First-principles data

compound; symmetry; system; observed; method; computed E_gap [eV]
Ag2BeSiTe4; I-4; -; -; DD-r²SCANH with spin-orbit coupling; 1.62
chalcopyrite CdSnP2; I-42d; start: r²SCAN; band gap = 1.17 eV (chalcopyrite, direct, lowest interband transition A); GW (G₀W₀@r²SCAN); 1.35
defect chalcopyrite ZnIn2Te4; -; -; band gap = 1.4 eV (indirect, photoconductivity); HSE06 hybrid DFT; 1.69
LiBC; P63/mmc, #194; -; -; optB86b-vdW; 0.90